{"formula": "diffusion of the pair of substitutional Sn and a vacancy on Si sites along the Σ11 (113)[1-10] symmetric tilt grain boundary in fluorite NiSi2", "xc": "GGA-PBEsol", "remark": "not checked against measurements", "segregation energy of the defect from the NiSi2 lattice interior (negative = trapped at the boundary) [eV]": -1.53}